Computed values

1. the gas-phase reaction cyclo[C(CH2CH3)CH2CH2CH2CH] → cyclo[C(CH2CH3)CHCH2CHCH] + H2: ωB97M(2)//PBE0-D3(BJ) (remark: not checked against measurements) enthalpy change for the reaction at 298 K 106.3 kJ mol⁻¹
2. gas-phase reaction InH2(vinyl) → InH3 + C2H2: PBE0-D3(BJ) (remark: not checked against measurements) ΔH(298 K) of reaction 176.4 kJ mol⁻¹, ΔrS(298 K, 1 bar) 119 J/(mol K)
3. gas-phase reaction CoCp(C2H4)2 + NH3 → Co(NH2)(C2H4)2 + CpH: ωB97M-V//PBE0-D3(BJ) (remark: not checked against measurements; unsure, as CCSD(T) disagrees) ΔH(298 K) of reaction 116.4 kJ mol⁻¹, reaction Gibbs free energy at 298 K and 1 bar 98 kJ mol⁻¹, reaction Gibbs free energy at 500 K and 1 bar 84 kJ mol⁻¹, reaction Gibbs free energy at 700 K and 1 bar 71 kJ mol⁻¹
4. gas-phase reaction Mg(OiPr)2 → Mg(OH)(OiPr) + propene: PBE0-D3(BJ) (remark: not checked against measurements) ΔH(298 K) of reaction 67.3 kJ mol⁻¹, ΔrS(298 K, 1 bar) 183 J/(mol K)
5. the gas-phase reaction PH2(NiPr2) → PH2(NHiPr) + propene: ωB97M-V//PBE0-D3(BJ) (remark: not checked against measurements) ΔH(298 K) of reaction 63.2 kJ mol⁻¹, reaction Gibbs free energy at 298 K and 1 bar 7 kJ mol⁻¹, reaction Gibbs free energy at 500 K and 1 bar -33 kJ mol⁻¹, reaction Gibbs free energy at 700 K and 1 bar -73 kJ mol⁻¹
6. the gas-phase reaction SiF(CH3)3 → SiF(CH2)(CH3) + CH4: r2SCAN-D4//PBE0-D3(BJ) (remark: not checked against measurements) enthalpy change for the reaction at 298 K 237.0 kJ mol⁻¹
7. gas-phase reaction CoCp2 + NH3 → CoCp(NH2) + CpH: CCSD(T)//PBE0-D3(BJ) (remark: not checked against measurements; a ground state's spin is unsure; a large T1 diagnostic) ΔH(298 K) of reaction 180.7 kJ mol⁻¹
8. gas-phase reaction RhCl3 + NH3 → RhCl2(NH2) + HCl: ωB97M(2)//PBE0-D3(BJ) (remark: not checked against measurements; a ground state's spin is unsure) ΔH(298 K) of reaction -0.8 kJ mol⁻¹
9. abstraction Al(C₂H₅)₃(g) + OH(g) → Al(CH₃CH)(C₂H₅)₂(g) + H₂O(g): r2SCAN-D4//ωB97X-D3(BJ) molar reaction enthalpy ΔrH at T = 298 K -111.7 kJ mol⁻¹
10. gas-phase reaction ZrMe4 + H2S → ZrMe3(SH) + CH4: PBE0-D3(BJ) (remark: not checked against measurements) ΔH(298 K) of reaction -144.0 kJ mol⁻¹, ΔrS(298 K, 1 bar) 10 J/(mol K)
11. gas-phase reaction MgEt2 + H2O → MgEt(OH) + C2H6: CCSD(T)//PBE0-D3(BJ) (remark: not checked against measurements) ΔH(298 K) of reaction -156.8 kJ mol⁻¹
12. abstraction NbF₅(g) + SiH₃(g) → NbF₄(g) + SiH₃F(g): CCSD(T)//ωB97X-D3(BJ) (remark: the same calculation in ωB97M-V missed its lab check on transition metals' reaction enthalpies) molar reaction enthalpy ΔrH at T = 298 K -112.8 kJ mol⁻¹